[HSE06 ΔSCF on r2SCAN+rVV10 geometries] (101) surface of α-cristobalite SiO2 with a single-silanol density of 4.9 nm⁻², C atom (in C12H14Hf; bonded to 3 H and C; one of 2 alike) of the adsorbed product of the step O-Hf(MeCp)2(OMe)* + H → O-Hf(MeCp)2* + MeOH (earlier: Hf(MeCp)2Me(OMe) binds at O-H and loses Me as CH4), surface coverage 0.61 nm⁻² (remark: not checked against measurements; the product may have lower forms): core-level C 1s binding-energy shift (relative to C bonded to 3 H and C in gaseous Hf(MeCp)2Me(OMe)) = -0.24 eV